{"compound": "polar orthorhombic Hf0.5Zr0.5O2 whose cation sites are 3.12% Ga and 3.12% Sc, with 1.56% of the O sites vacant to compensate", "system": "fully relaxed, one Hf15Zr15GaScO63 special quasirandom structure (SQS), single-domain, x_1 along the long axis and x_3 along P, with P referenced to fluorite", "method": "LDA", "remark": "not checked against measurements", "elastic constant C11 [GPa]": 386, "elastic constant C22 [GPa]": 399, "elastic constant C33 [GPa]": 394, "elastic constant C23 [GPa]": 138, "elastic constant C13 [GPa]": 127, "elastic constant C12 [GPa]": 162}
{"compound": "polar orthorhombic (Pca21) Hf0.5Zr0.5O2 with K on 6.25% of the cation sites and compensating vacancies on 4.69% of the O sites", "system": "stress-free, one quasi-random Hf15Zr15K2O61 cell, single domain, axis 1 the long one and 3 along the polarization as counted from fluorite", "method": "GGA-PBEsol", "remark": "not checked against measurements; a more distorted form of the stress-free polar phase is lower", "elastic constant C11 [GPa]": 336, "elastic constant C22 [GPa]": 312, "elastic constant C33 [GPa]": 319, "elastic constant C23 [GPa]": 110, "elastic constant C13 [GPa]": 108, "elastic constant C12 [GPa]": 131}
{"compound": "wurtzite Al0.67Sc0.33N in which Hf replaces 8.33% of the cations and C replaces 8.33% of the anions", "system": "zero external stress, random alloy modelled by one Al28Sc16Hf4C4N44 SQS, no domain walls", "method": "r2SCAN+rVV10", "remark": "not checked against measurements", "elastic constant C11 [GPa]": 297, "elastic constant C12 [GPa]": 159, "elastic constant C13 [GPa]": 134, "elastic constant C33 [GPa]": 182, "elastic constant C44 [GPa]": 110}
{"compound": "polar orthorhombic HfO2 (space group Pca2_1) with 3.12% of the cations replaced by Ba and 3.12% by Mo", "system": "fully relaxed, one Hf30BaMoO64 special quasirandom structure (SQS), single-domain, x_1 along the long axis and x_3 along P, with P referenced to fluorite", "method": "r2SCAN+rVV10", "remark": "not checked against measurements", "elastic constant C11 [GPa]": 331, "elastic constant C22 [GPa]": 384, "elastic constant C33 [GPa]": 362, "elastic constant C23 [GPa]": 131, "elastic constant C13 [GPa]": 94, "elastic constant C12 [GPa]": 132}
{"compound": "vacancy-compensated Nd-doped Pca2₁ ZrO2, Nd on 6.25% of cation sites and vacancies on 1.56% of O sites", "system": "film orientation (001), biaxial strain 0%, alloy model: one Zr30Nd2O63 SQS, domain state: single, tensor axes: 1 = long axis, 3 = P direction from the fluorite reference", "method": "r2SCAN+rVV10", "remark": "not checked against measurements", "elastic constant C11 [GPa]": 347, "elastic constant C22 [GPa]": 360, "elastic constant C33 [GPa]": 355, "elastic constant C23 [GPa]": 120, "elastic constant C13 [GPa]": 108, "elastic constant C12 [GPa]": 137}
{"compound": "gallium- and gadolinium-codoped wurtzite AlN, with 4.17% and 4.17% of cation sites occupied, respectively", "system": "zero external stress, random alloy modelled by one Al44Ga2Gd2N48 SQS, no domain walls", "method": "HSE", "remark": "not checked against measurements", "elastic constant C11 [GPa]": 375, "elastic constant C12 [GPa]": 139, "elastic constant C13 [GPa]": 113, "elastic constant C33 [GPa]": 357, "elastic constant C44 [GPa]": 112}
{"compound": "zinc- and zirconium-codoped wurtzite GaN, with 8.33% and 8.33% of cation sites occupied, respectively", "system": "(0001) film, +2% biaxial strain, one Ga40Zn4Zr4N48 SQS, single-domain", "method": "r2SCAN+rVV10", "remark": "not checked against measurements", "elastic constant C11 [GPa]": 298, "elastic constant C12 [GPa]": 112, "elastic constant C13 [GPa]": 99, "elastic constant C33 [GPa]": 299, "elastic constant C44 [GPa]": 89}
{"compound": "calcium- and zirconium-codoped wurtzite GaN, with 16.7% and 16.7% of cation sites occupied, respectively", "system": "(0001) film, 0% biaxial strain, one Ga32Ca8Zr8N48 SQS, single-domain", "method": "r²SCAN", "remark": "not checked against measurements", "elastic constant C11 [GPa]": 240, "elastic constant C12 [GPa]": 121, "elastic constant C13 [GPa]": 108, "elastic constant C33 [GPa]": 215, "elastic constant C44 [GPa]": 65}
{"compound": "polar orthorhombic (Pca21) HfO2 with Y on 3.12% of the cation sites and H on 1.56% of the anion sites", "system": "fully relaxed, one Hf31YO63H special quasirandom structure (SQS), single-domain, x_1 along the long axis and x_3 along P, with P referenced to fluorite", "method": "HSE", "remark": "not checked against measurements", "elastic constant C11 [GPa]": 375, "elastic constant C22 [GPa]": 417, "elastic constant C33 [GPa]": 409, "elastic constant C23 [GPa]": 133, "elastic constant C13 [GPa]": 107, "elastic constant C12 [GPa]": 143}
{"compound": "vacancy-compensated Ca-doped Pca2₁ ZrO2, Ca on 6.25% of cation sites and vacancies on 3.12% of O sites", "system": "film orientation (001), biaxial strain 0%, alloy model: one Zr30Ca2O62 SQS, domain state: single, tensor axes: 1 = long axis, 3 = P direction from the fluorite reference", "method": "r²SCAN", "remark": "not checked against measurements; the polar phase is strongly distorted", "elastic constant C11 [GPa]": 321, "elastic constant C22 [GPa]": 401, "elastic constant C33 [GPa]": 397, "elastic constant C23 [GPa]": 132, "elastic constant C13 [GPa]": 105, "elastic constant C12 [GPa]": 126}
{"compound": "vacancy-compensated Tb-doped Pca2₁ Hf0.5Zr0.5O2, Tb on 6.25% of cation sites and vacancies on 1.56% of O sites", "system": "fully relaxed, one Hf15Zr15Tb2O63 special quasirandom structure (SQS), single-domain, x_1 along the long axis and x_3 along P, with P referenced to fluorite", "method": "r²SCAN", "remark": "not checked against measurements", "elastic constant C11 [GPa]": 351, "elastic constant C22 [GPa]": 381, "elastic constant C33 [GPa]": 379, "elastic constant C23 [GPa]": 125, "elastic constant C13 [GPa]": 107, "elastic constant C12 [GPa]": 138}
{"compound": "magnesium- and hafnium-codoped wurtzite GaN, with 16.7% and 16.7% of cation sites occupied, respectively", "system": "(0001) film, 0% biaxial strain, one Ga32Mg8Hf8N48 SQS, single-domain", "method": "GGA-PBEsol", "remark": "not checked against measurements", "elastic constant C11 [GPa]": 271, "elastic constant C12 [GPa]": 126, "elastic constant C13 [GPa]": 108, "elastic constant C33 [GPa]": 239, "elastic constant C44 [GPa]": 74}
{"compound": "polar orthorhombic HfO2 (space group Pca2_1) with 3.12% of the cations replaced by Ba and 3.12% by W", "system": "fully relaxed, one Hf30BaWO64 special quasirandom structure (SQS), single-domain, x_1 along the long axis and x_3 along P, with P referenced to fluorite", "method": "GGA-PBEsol", "remark": "not checked against measurements", "elastic constant C11 [GPa]": 329, "elastic constant C22 [GPa]": 372, "elastic constant C33 [GPa]": 352, "elastic constant C23 [GPa]": 130, "elastic constant C13 [GPa]": 100, "elastic constant C12 [GPa]": 134}
{"compound": "polar orthorhombic (Pca21) HfO2 with Ca on 6.25% of the cation sites and Ta on 12.5% of the cation sites", "system": "stress-free, one quasi-random Hf26Ta4Ca2O64 cell, single domain, axis 1 the long one and 3 along the polarization as counted from fluorite", "method": "GGA-PBEsol", "remark": "not checked against measurements", "elastic constant C11 [GPa]": 349, "elastic constant C22 [GPa]": 382, "elastic constant C33 [GPa]": 379, "elastic constant C23 [GPa]": 130, "elastic constant C13 [GPa]": 116, "elastic constant C12 [GPa]": 138}
{"compound": "polar orthorhombic (Pca21) Hf0.75Zr0.25O2 with Mg on 6.25% of the cation sites and compensating vacancies on 3.12% of the O sites", "system": "stress-free, one quasi-random Hf23Zr7Mg2O62 cell, single domain, axis 1 the long one and 3 along the polarization as counted from fluorite", "method": "r²SCAN", "remark": "not checked against measurements", "elastic constant C11 [GPa]": 352, "elastic constant C22 [GPa]": 386, "elastic constant C33 [GPa]": 398, "elastic constant C23 [GPa]": 130, "elastic constant C13 [GPa]": 105, "elastic constant C12 [GPa]": 137}
{"compound": "ferroelectric HfO2 (space group Pca2_1) with lanthanum on 12.5% of the cation sites filling contiguous a-normal cation layers in succession and compensated by vacancies on 3.12% of the oxygen sites", "system": "σ = 0, Hf28La4O62 simulation cell, monodomain, direction 1 = longest axis, direction 3 = +P defined from the fluorite structure", "method": "HSE", "remark": "not checked against measurements", "elastic constant C11 [GPa]": 338, "elastic constant C22 [GPa]": 379, "elastic constant C33 [GPa]": 373, "elastic constant C23 [GPa]": 129, "elastic constant C13 [GPa]": 108, "elastic constant C12 [GPa]": 136}
{"compound": "polar orthorhombic (Pca21) ZrO2 with Ca on 6.25% of the cation sites and Nb on 12.5% of the cation sites", "system": "stress-free, one quasi-random Zr26Nb4Ca2O64 cell, single domain, axis 1 the long one and 3 along the polarization as counted from fluorite", "method": "LDA", "remark": "not checked against measurements", "elastic constant C11 [GPa]": 368, "elastic constant C22 [GPa]": 378, "elastic constant C33 [GPa]": 374, "elastic constant C23 [GPa]": 134, "elastic constant C13 [GPa]": 126, "elastic constant C12 [GPa]": 152}